Calculated properties

| Crystal | System | Theory | Remark | Result |
|---|---|---|---|---|
| amorphous Ga-Zn oxide (Ga:Zn = 1:2) | O atom (bonded to 4 Zn; 3.25 Å from the defect) at interstitial H (charge +1; as a hydroxyl; nearest metals Zn at 2.2 Å, Ga at 2.5 Å, Zn at 2.5 Å, Zn at 2.9 Å and Ga at 3.0 Å) | LAK on r2SCAN geometries | such values missed their lab check; a learned potential made the glass | ¹⁷O quadrupolar coupling constant C_Q 2.96 MHz |
| amorphous In-Ga-Zn-O (In:Ga:Zn = 2:1:2) | O atom (bonded to 1 In, 1 Ga and 2 Zn; 3.41 Å from the defect) at an O vacancy (charge 0; the missing O was bonded to 2 In and 1 Zn; nearest metals In at 1.9 Å, Zn at 2.3 Å, Zn at 2.6 Å, In at 2.7 Å and Zn at 3.2 Å) | r2SCAN | such values missed their lab check; a learned potential made the glass; it may ionize in a larger cell | ¹⁷O quadrupolar coupling constant C_Q 1.50 MHz; quadrupolar asymmetry 0.76 |
| amorphous In-Zn oxide (In:Zn = 2:1) | O atom (neighbours In at 2.04 Å (which has 4 O), In at 2.11 Å (6 O), In at 2.20 Å (5 O); 2.5 Å from the defect) at interstitial H (charge -1; as H on metal; nearest metals In at 1.8 Å, In at 1.8 Å, In at 3.2 Å, In at 3.5 Å and In at 3.6 Å) | LAK on r2SCAN geometries | such values missed their lab check; a learned potential made the glass; usually not the lowest form at this charge; includes a lasting rearrangement of the glass | ¹⁷O quadrupolar coupling constant C_Q 5.18 MHz; quadrupolar asymmetry 0.76 |
| amorphous In-Ga-Zn-O (In:Ga:Zn = 2:3:1) | O atom (bonded to 2 In, 1 Ga and 1 Zn; 3.45 Å from the defect) at interstitial H (charge -1; as H on metal; nearest metals In at 1.8 Å, In at 2.1 Å, Ga at 2.7 Å, Ga at 2.8 Å and In at 3.2 Å) | HSE06 on r2SCAN geometries | such values missed their lab check; a learned potential made the glass; the structure isn't a minimum in HSE06; usually not the lowest form at this charge; includes a lasting rearrangement of the glass | ¹⁷O quadrupolar coupling constant C_Q 3.52 MHz |
| amorphous In-Ga-Zn-O (In:Ga:Zn = 1:4:1) | O atom (bonded to 1 In and 2 Ga; 2.63 Å from the defect) at interstitial H (charge -1; as H on metal; nearest metals In at 1.9 Å, In at 2.1 Å, Ga at 2.8 Å, In at 3.0 Å and Ga at 3.0 Å) | HSE06 on r2SCAN geometries | such values missed their lab check; a learned potential made the glass; usually not the lowest form at this charge | ¹⁷O quadrupolar coupling constant C_Q 6.01 MHz |
| amorphous In-Ga-Zn-O (In:Ga:Zn = 3:2:1) | O atom (bonded to 2 In, 1 Ga and 1 Zn; 3.32 Å from the defect) at an O vacancy (charge +2; the missing O was bonded to 1 In, 2 Ga and 1 Zn; nearest metals In at 2.3 Å, Ga at 2.3 Å, Ga at 2.4 Å, Zn at 2.9 Å and Ga at 3.0 Å) | r2SCAN | such values missed their lab check; a learned potential made the glass | ¹⁷O quadrupolar coupling constant C_Q -2.71 MHz; quadrupolar asymmetry 0.77 |
| amorphous gallium zinc oxide with an atomic Ga:Zn ratio of 2:1 | O atom (bonded to 2 Ga and 2 Zn at 1.92 to 2.09 Å), quenched, defect-free, sample ID 5 | r2SCAN | such values missed their lab check; a learned potential made the glass | ¹⁷O quadrupolar coupling constant C_Q -2.52 MHz; quadrupolar asymmetry 0.33 |
| amorphous In-Ga-Zn-O (In:Ga:Zn = 5:1:6) | O atom (bonded to 2 Ga and 1 Zn; to 2 In and 2 Ga without the defect; 1.59 Å from the defect) at interstitial H (charge -1; as a hydroxyl; nearest metals In at 2.6 Å, In at 2.6 Å, In at 2.6 Å, Ga at 2.7 Å and Zn at 2.9 Å) | LAK on r2SCAN geometries | such values missed their lab check; a learned potential made the glass; it may ionize in a larger cell; metals trap two of the electrons, and in HSE06 such forms are almost never as stable as charge +1; includes a lasting rearrangement of the glass | ¹⁷O quadrupolar coupling constant C_Q -3.17 MHz |
| amorphous Ga-Zn oxide (Ga:Zn = 5:1) | O atom (bonded to 2 Ga and 1 Zn; 3.08 Å from the defect) at an O vacancy holding one H (charge +1; as H on metal; the missing O was bonded to 3 Ga; nearest metals Ga at 1.7 Å, Ga at 2.3 Å, Ga at 2.5 Å, Ga at 2.9 Å and Ga at 3.3 Å) | r2SCAN | such values missed their lab check; a learned potential made the glass | ¹⁷O quadrupolar coupling constant C_Q 6.10 MHz; quadrupolar asymmetry 0.83 |
| amorphous In-Ga-Zn-O (In:Ga:Zn = 2:1:1) | O atom (bonded to 1 Ga and 2 Zn; 3.11 Å from the defect) at an O vacancy holding one H (charge -1; as H on metal; the missing O was bonded to 1 In, 1 Ga and 1 Zn; nearest metals Ga at 1.5 Å, In at 1.9 Å, Zn at 2.4 Å, Ga at 3.4 Å and Ga at 3.6 Å) | HSE06 on r2SCAN geometries | such values missed their lab check; a learned potential made the glass; it may ionize in a larger cell; metals trap two of the electrons, and in HSE06 such forms are almost never as stable as charge +1 | ¹⁷O quadrupolar coupling constant C_Q 4.36 MHz |
| amorphous indium zinc oxide with an atomic In:Zn ratio of 1:3 | O atom (bonded to 3 In; 3.70 Å from the defect) at interstitial H (charge -1; as a hydroxyl; nearest metals In at 2.4 Å, In at 2.5 Å, Zn at 2.6 Å, Zn at 2.8 Å and In at 3.0 Å) | LAK on r2SCAN geometries | such values missed their lab check; a learned potential made the glass; it may ionize in a larger cell; metals trap two of the electrons, and in HSE06 such forms are almost never as stable as charge +1 | ¹⁷O quadrupolar coupling constant C_Q 3.52 MHz |
| amorphous In-Ga-Zn-O (In:Ga:Zn = 3:1:2) | O atom (bonded to 1 Ga and 3 Zn; 2.65 Å from the defect) at interstitial H (charge -1; as H on metal; nearest metals In at 1.8 Å, Zn at 2.0 Å, Ga at 2.7 Å, In at 2.8 Å and Zn at 2.9 Å) | HSE06 on r2SCAN geometries | such values missed their lab check; a learned potential made the glass; usually not the lowest form at this charge; includes a lasting rearrangement of the glass | ¹⁷O quadrupolar coupling constant C_Q 4.04 MHz |
| amorphous Ga-Zn oxide (Ga:Zn = 1:5) | O atom (bonded to 1 Ga and 2 Zn at 1.85 to 1.98 Å), defect-free, quenched sample 6 | HSE06 on r2SCAN geometries | such values missed their lab check; a learned potential made the glass | ¹⁷O quadrupolar coupling constant C_Q 4.27 MHz |
| amorphous indium gallium oxide with an atomic In:Ga ratio of 1:1 | O atom (bonded to 1 In and 3 Ga at 1.88 to 2.25 Å), quenched, defect-free, sample ID 6 | r2SCAN | such values missed their lab check; a learned potential made the glass | ¹⁷O quadrupolar coupling constant C_Q 2.82 MHz; quadrupolar asymmetry 0.53 |
| amorphous indium zinc oxide with an atomic In:Zn ratio of 5:1 | O atom (bonded to 4 In and 1 Zn; 3.97 Å from the defect) at interstitial H (charge +1; as a hydroxyl; nearest metals In at 2.6 Å, In at 2.6 Å, In at 2.6 Å, In at 2.8 Å and Zn at 2.8 Å) | HSE06 on r2SCAN geometries | such values missed their lab check; a learned potential made the glass; includes a lasting rearrangement of the glass | ¹⁷O quadrupolar coupling constant C_Q 1.51 MHz |
| amorphous In-Zn oxide (In:Zn = 1:2) | O atom (bonded to 2 In and 2 Zn; 3.68 Å from the defect) at interstitial H (charge +1; as a hydroxyl; nearest metals Zn at 2.5 Å, Zn at 2.5 Å, Zn at 2.7 Å, Zn at 2.7 Å and In at 2.8 Å) | HSE06 on r2SCAN geometries | such values missed their lab check; a learned potential made the glass | ¹⁷O quadrupolar coupling constant C_Q 2.63 MHz |
| amorphous In-Ga-Zn-O (In:Ga:Zn = 4:1:1) | O atom (bonded to 2 In and 1 Ga; 3.14 Å from the defect) at interstitial H (charge -1; as H on metal; nearest metals In at 1.8 Å, In at 2.1 Å, Zn at 3.0 Å, In at 3.1 Å and In at 3.4 Å) | r2SCAN | such values missed their lab check; a learned potential made the glass; usually not the lowest form at this charge | ¹⁷O quadrupolar coupling constant C_Q 3.54 MHz; quadrupolar asymmetry 0.56 |
| amorphous indium zinc oxide with an atomic In:Zn ratio of 1:5 | O atom (bonded to 1 In and 3 Zn; 2.65 Å from the defect) at an O vacancy holding one H (charge -1; as H on metal; the missing O was bonded to 1 In and 3 Zn; nearest metals Zn at 1.6 Å, Zn at 1.9 Å, In at 2.1 Å, Zn at 2.5 Å and Zn at 3.1 Å) | r2SCAN | such values missed their lab check; a learned potential made the glass; it may ionize in a larger cell; metals trap two of the electrons, and in HSE06 such forms are almost never as stable as charge +1 | ¹⁷O quadrupolar coupling constant C_Q -2.73 MHz; quadrupolar asymmetry 0.39 |
| amorphous In-Ga oxide (In:Ga = 1:2) | O atom (bonded to 2 In and 1 Ga at 1.84 to 2.18 Å), defect-free, quenched sample 5 | HSE06 on r2SCAN geometries | such values missed their lab check; a learned potential made the glass | ¹⁷O quadrupolar coupling constant C_Q 6.28 MHz |
| amorphous gallium zinc oxide with an atomic Ga:Zn ratio of 1:1 | O atom (bonded to 1 Ga and 2 Zn; to 1 Ga and 3 Zn without the defect; 2.98 Å from the defect) at an O vacancy (charge +2; the missing O was bonded to 1 Ga and 2 Zn; nearest metals Ga at 2.3 Å, Zn at 2.4 Å, Zn at 2.9 Å, Ga at 2.9 Å and Ga at 3.1 Å) | LAK on r2SCAN geometries | such values missed their lab check; a learned potential made the glass; the sign means little, as η is near 1 | ¹⁷O quadrupolar coupling constant C_Q 3.43 MHz |
| a-Ga2O3 | O atom (bonded to 3 Ga; 3.36 Å from the defect) at an O vacancy (charge +2; the missing O was bonded to 3 Ga; nearest metals Ga at 1.6 Å, Ga at 2.0 Å, Ga at 2.1 Å, Ga at 3.6 Å and Ga at 3.6 Å) | LAK on r2SCAN geometries | such values missed their lab check; a learned potential made the glass; includes a lasting rearrangement of the glass | ¹⁷O quadrupolar coupling constant C_Q 6.08 MHz |
| amorphous In-Ga-Zn-O (In:Ga:Zn = 1:2:1) | O atom (bonded to 2 Ga and 1 Zn; 2.92 Å from the defect) at an O vacancy (charge 0; the missing O was bonded to 2 Ga and 2 Zn; nearest metals Ga at 1.3 Å, Zn at 1.8 Å, Zn at 2.0 Å, Ga at 2.4 Å and Ga at 3.2 Å) | HSE06 on r2SCAN geometries | such values missed their lab check; a learned potential made the glass; includes a lasting rearrangement of the glass | ¹⁷O quadrupolar coupling constant C_Q 4.47 MHz |
| amorphous In-Ga oxide (In:Ga = 2:1) | O atom (bonded to 3 In; 2.61 Å from the defect) at an O vacancy with one H 4.1 Å away (charge -1; as H on metal; the missing O was bonded to 1 In and 2 Ga; the metals nearest to the vacant site are In at 1.6 Å, In at 1.6 Å, In at 2.9 Å, In at 3.2 Å and Ga at 3.5 Å) | HSE06 on r2SCAN geometries | such values missed their lab check; a learned potential made the glass; metals trap two of the electrons, and in HSE06 such forms are almost never as stable as charge +1 | ¹⁷O quadrupolar coupling constant C_Q 4.54 MHz |
| amorphous indium gallium oxide with an atomic In:Ga ratio of 1:5 | O atom (bonded to 3 Ga at 1.81 to 1.90 Å), quenched, defect-free, sample ID 5 | HSE06 on r2SCAN geometries | such values missed their lab check; a learned potential made the glass | ¹⁷O quadrupolar coupling constant C_Q 6.07 MHz |